First-principles data

Compound, Space group, System, Method, Remark, Result
trigonal Pd2Al3, P-3m1, "(10-10) facet, D513 structure, 18.2 Å slab, relaxed in the 1×1 cell, cut between atomic planes 1.22 Å apart, with Al outermost on one side and Pd and Al on the other, on the side cut with Pd and Al outermost, for the Al atom 2.30 Å below the outermost atom", r2SCAN, -, vertical shift from the bulk lattice site (positive towards the vacuum) -0.04 Å; magnitude of the lateral shift from the unrelaxed bulk position 0.04 Å; Bader charge 1.85 e; shortest Al-Pd interatomic distance 2.43 Å
TiAl3, I4/mmm, "(100) surface, D022 structure, 15.3 Å slab, relaxed in the 1×1 cell, cut between atomic planes 1.91 Å apart, with Ti and Al outermost on both sides, for the Ti atom 0.02 Å below the outermost atom", r2SCAN, r2SCAN probably overstates the clean faces' magnetism, vertical shift from the bulk lattice site (positive towards the vacuum) 0.01 Å; magnitude of the lateral shift from the unrelaxed bulk position 0.00 Å; Bader charge 0.88 e; shortest Ti-Al interatomic distance 2.69 Å
cubic zinc telluride, F-43m, "(111) facet, 21.2 Å slab, relaxed in the 1×1 cell, cut between atomic planes 2.65 Å apart, with Zn outermost on one side and Te on the other, on the side cut with Zn outermost, for the Zn atom 0.67 Å below the outermost atom", r2SCAN, may depend on the slab's thickness, vertical shift from the bulk lattice site (positive towards the vacuum) -1.37 Å; magnitude of the lateral shift from the unrelaxed bulk position 0.04 Å; Bader charge 0.49 e; shortest Zn-Te interatomic distance 2.585 Å
cubic tungsten, Im-3m, "kink in the [1-11]-oriented step on the (110) surface, unreconstructed, from the vicinal (17 14 -5) surface with kinks 11.8 Å apart and terraces 9.2 Å wide, mean over the W atoms with 8 neighbours within 3.28 Å", PBEsol, -, outward displacement from the bulk position normal to the vicinal surface -0.18 Å; mean signed deviation of bond lengths from their bulk values -2.8 %; mean energy of the filled d states (EF set to zero) -2.27 eV